PdGeAs [F-43m], on the lattice of NiGeAs / LDA (VWN) / DOS near EF (about ±0.2 eV) 0.473 states/eV per atom / average Fermi velocity 7.358 10⁵ m/s
Mo2CdCaO8 [I-4], +1% biaxial strain in the (100) plane / SevenNet-l3i5 (machine-learned potential) / elastic strain energy 0.965 meV atom⁻¹ / ⟨σ∥⟩ (tension positive) 1.149 GPa
theta-Al2O3 / DFT (PBE) / calculated band gap 4.46 eV [experiment: band gap 7.4 eV (θ)]
cubic perovskite TiSrO3, +4.5% biaxial strain in the (001) plane, other dimensions held / DFT-LDA / elastic strain energy 61.89 meV atom⁻¹ / ⟨σ∥⟩ (tension positive) 16.97 GPa